First-principles data

[DFT (r2SCAN)] Ti4CoIn3 (P4/mmm): mean Bader basin volume (Ti) = 12.9 Å³, mean Bader basin volume (Co) = 17.7 Å³, mean Bader basin volume (In) = 23.9 Å³
[DFT (r2SCAN)] Y2RhAl8 (P4/mmm): mean Bader basin volume (Y) = 15.5 Å³, mean Bader basin volume (Rh) = 36.8 Å³, mean Bader basin volume (Al) = 16.8 Å³
[DFT (r2SCAN)] FeAl (Cmmm): mean Bader basin volume (Fe) = 16.5 Å³, mean Bader basin volume (Al) = 9.0 Å³
[DFT (r2SCAN)] V2WB6 (P6/mmm): mean Bader basin volume (V) = 8.1 Å³, mean Bader basin volume (W) = 11.6 Å³, mean Bader basin volume (B) = 7.5 Å³